Calculations on one F atom on free-standing graphene with a 55-77 Stone-Wales defect with transition-state theory on rev-vdW-DF2 on r²SCAN+rVV10 geometries (remark: not checked against measurements; bonds of the sheet break open; the atom probably desorbs more easily than it passes; rough, by a factor of ten or more; no tunnelling) yield a common logarithm of the rate per second of passage over the barrier through the sheet, from where it lands, at 25 °C of -83.5 and a common logarithm of the rate per second of passage over the barrier through the sheet, from where it lands, at 400 °C of -30.1. With transition-state theory on r²SCAN+rVV10, we obtain for one Si atom on defective freestanding ML 1H-WS2 (single S vacancy in the top plane) (remark: not checked against measurements; bonds of the sheet break open; the atom probably desorbs more easily than it passes; assumes that the spin changes freely; rough, by a factor of ten or more; no tunnelling) a base-10 log of the rate constant for penetrating the sheet in s⁻¹, from the site reached on landing from above, at 25 °C of -62.3, a log10 of the prefactor for crossing the barrier through the sheet in s⁻¹ (from where it lands from above, 25 °C) of 12.4, a base-10 log of the rate constant for penetrating the sheet in s⁻¹, from the site reached on landing from above, at 400 °C of -20.6 and a log10 of the prefactor for crossing the barrier through the sheet in s⁻¹ (from where it lands from above, 400 °C) of 12.5. Calculations on one F atom on defective freestanding ML 1H-WS2 (single S vacancy in the top plane) with transition-state theory on RPBE-D3(0) on r²SCAN+rVV10 geometries (remark: not checked against measurements; bonds of the sheet break open; the atom probably desorbs more easily than it passes; rough, by a factor of ten or more; no tunnelling) yield a base-10 log of the rate constant for penetrating the sheet in s⁻¹, from the site reached on landing from above, at 25 °C of -89.7 and a base-10 log of the rate constant for penetrating the sheet in s⁻¹, from the site reached on landing from above, at 400 °C of -32.7. Calculations on one Br atom on free-standing pristine graphene with transition-state theory on r²SCAN+rVV10 (remark: not checked against measurements; bonds of the sheet break open; the atom probably desorbs more easily than it passes; rough, by a factor of ten or more; no tunnelling) yield a common logarithm of the rate per second of passage over the barrier through the sheet, from where it lands, at 25 °C of -241.9, a base-10 logarithm of the rate prefactor in s⁻¹ for passing through the sheet from the landing position, T = 25 °C of 11.1, a common logarithm of the rate per second of passage over the barrier through the sheet, from where it lands, at 400 °C of -100.9 and a base-10 logarithm of the rate prefactor in s⁻¹ for passing through the sheet from the landing position, T = 400 °C of 11.2.